Formula & Case & Method & Remark & ¹³C isotropic hyperfine parameter a_iso [MHz] & b(¹³C) (where A∥ = a + 2b) [MHz] & N↑ − N↓ in the atom's Voronoi cell [electrons] & s-orbital spin population in the atom's PAW sphere [electrons] & net p-electron spin within the atom's projector augmented-wave sphere [electrons] \\
\hline
4H-silicon carbide & oxygen-oxygen pair (Oᵢ–Oᵢ), 4H polytype, charge +1, spin 1/2, about Cs symmetry, nucleus: C with 4 Si at 1.86 to 1.93 Å, 2.93 Å from the atom with the most spin & HSE06 hybrid DFT & this charge is never the stable one & 13.2 & 2.48 & 0.023 & 0.002 & 0.010 \\
cubic diamond (carbon) & copper substitutional, charge -1, spin 1, about C2v symmetry, nucleus: C with 4 C at 1.53 to 1.55 Å, 3.97 Å from the atom with the most spin, mean of 4 alike & HSE06 hybrid DFT & - & 12.4 & 1.74 & 0.025 & 0.004 & 0.016 \\